First-principles data

1. rhombohedral C2Nb2SiTa2 in R3m, -1.2% biaxial strain in the (0001) plane: DFT-r2SCAN DOS near EF (about ±0.2 eV) 0.622 states/eV per atom, avg. in-plane stress (+ = tension) -4.088 GPa
2. tetragonal Ba2FeS6Sr in I4/m: r2SCAN+SOC DOS near EF (about ±0.2 eV) 0.498 states/eV per atom, largest local magnetic moment (spin contribution) 2.539 μB, largest orbital moment magnitude on any atom 0.028 μB
3. rhombohedral N4Ti5 in R-3m: v2-sregTM DOS near EF (about ±0.2 eV) 0.657 states/eV per atom
4. ζ-N3Ti4: DFT-r2SCAN DOS near EF (about ±0.2 eV) 0.493 states/eV per atom
5. orthorhombic HfN4TiV2 in Pmm2, -1.6% uniaxial strain along [001]: DFT-r2SCAN DOS near EF (about ±0.2 eV) 0.596 states/eV per atom, E_strained − E_unstrained 3.405 meV per atom, uniaxial stress (tension positive) -6.973 GPa
6. CaPd3Ge in Imma, on the lattice of BaPd3Ge: DFT-HSE06 DOS near EF (about ±0.2 eV) 0.359 states/eV per atom
7. tetragonal CuGe2LuNi in I-4m2: DFT (LDA) DOS near EF (about ±0.2 eV) 0.373 states/eV per atom
8. hexagonal BaRh2Sn in P6_3/mmc: DFT (LDA) DOS near EF (about ±0.2 eV) 0.699 states/eV per atom
9. tetragonal As2S2Te in I4/mmm, on the lattice of Sb2S2Te: DFT-r2SCAN DOS near EF (about ±0.2 eV) 0.419 states/eV per atom
10. hexagonal AlC2STi4 in P-6m2: DFT-PBEsol DOS near EF (about ±0.2 eV) 0.288 states/eV per atom
11. D1a Ni4W, -1.5% biaxial strain in the (110) plane: OFR2 DOS near EF (about ±0.2 eV) 0.889 states/eV per atom
12. rhombohedral Ni3SSeTl2 in R3m: DFT-HSE06 DOS near EF (about ±0.2 eV) 0.198 states/eV per atom